DFT results

RPBE ΔSCF on r2SCAN+rVV10 geometries predicts that a surface W atom (bonded to 10 W, and to Si of the adsorbate; 0.1 Å above the adsorbate-free surface's top heavy atom) beside the adsorbed product of the step SiH2Cl2 → SiH2Cl* + Cl* on bare W(110) (coverage 0.88 per nm²) (remark: its lab check passed, but had no case like this; the product may have lower forms) has a binding energy of the W 4f7/2 photoemission line (zero at the Fermi level, calibrated using one measured line) of 31.12 eV and an EB(W 4f7/2) − EB(substrate W 4f7/2) of -0.28 eV.